Calculated properties

monoclinic HfO2 (space group P21/c), Zr on Hf's site, net spin 0 μB at charge 0 and 1 μB at charge -1
functional: DFT (r2SCAN)
remark: one charge would lose its carrier to a band; such values missed their lab check
relaxation energy (charge 0, from the geometry of charge -1): 0.59 eV
Huang Rhys factor (charge 0, from the geometry of charge -1): 11
effective phonon energy (charge 0, along the 0/-1 configuration coordinate): 40 meV
effective phonon energy (charge -1, along the 0/-1 configuration coordinate): 24 meV